DFT results

Within HSE06, Nb substituting for La (Nb_La) in a-La2Si2O7 (remark: this method missed its lab check; a learned potential made the glass) is found to have a standard deviation over sites of the vertical level above valence band (charge +2 to +1) of 0.24 eV, a standard deviation over sites of the vertical level above valence band (charge +1 to +2) of 0.22 eV, a standard deviation over sites of the vertical level above valence band (charge +1 to 0) of 0.11 eV, a standard deviation over sites of the vertical level above valence band (charge 0 to +1) of 0.36 eV and a standard deviation over sites of the vertical level above valence band (charge -1 to 0) of 0.36 eV.
amorphous FeCoB alloy (atomic ratio Fe:Co:B = 60:24:16) was studied in r²SCAN (remark: a learned potential made the glass; some cells are partly ordered), where its harmonic heat capacity (500 K) equals 0.479 J/(g K) and its harmonic heat capacity (600 K) equals 0.486 J/(g K).